bare Cu(111) versus amorphous Si3N4 with 4.3 NH2 and 4.3 NH per nm², initial uptake of tetrakis(tert-butoxo)hafnium after the inhibitor aniline (100 Pa; a layer with a one-molecule gap in each cell wherever it stays), P_prec = 10 Pa; transition-state theory on r2SCAN+rVV10 (no better than guessing on published processes) (remark: this method missed its lab check on sticking probabilities; first steps on ideal surfaces, not a film's selectivity; one patch of a glass that a learned potential made; the limits are for a further step that takes 1 s or no time; the slab has a lower form; this approach missed its lab check on selectivity; uptake on Cu(111) is rough); lower limit of the common logarithm of the Cu(111)-to-Si3N4 uptake-rate ratio at 350 °C -1.1; upper limit of the common logarithm of the uptake rate on Cu(111) divided by that on Si3N4, 350 °C 2.6